- orthorhombic CuRhSiS4 (Imma), T/K = 300: DFT (r2SCAN) frequency ω at which the normalized cumulative κ_L of 100 nm grains reaches 50% 84 1/cm, frequency ω at which the normalized cumulative κ_L of 100 nm grains reaches 90% 216 1/cm
- YNiB4 (I4/mmm): DFT (r2SCAN) resistivity temperature coefficient α at 300 K 0.50 % per K, ρ(77 K) 2.2 uOhm cm, 8 nm wire resistivity at 300 K along the best of three axes 54 uOhm cm, 300 K current-weighted mean free path of conduction electrons 7.6 nm, Drude relaxation time at 300 K 19 fs, electronic contribution to the thermal conductivity at 300 K (Wiedemann–Franz law) 22 W m⁻¹ K⁻¹